Computed values

formula & case & functional & remark & Bader effective charge of silicon in the ground state [e] & q_Bader(Si) with the core hole (hole charge included) [e] & increase in the adsorbate's Bader electron population with the core hole (an overestimate of the charge transfer) \\
\hline
pristine Cu(111) & Si atom (in SiH3; bonded to 3 H, and to 3 Cu of the surface; one of 2 alike) of reacted Si2H6 (split into 2 × SiH3 (on Cu)), adsorbate coverage of 1.14 per nm² & r²SCAN on r²SCAN+rVV10 geometries & other products may be lower & 1.79 & 0.85 & 0.98 \\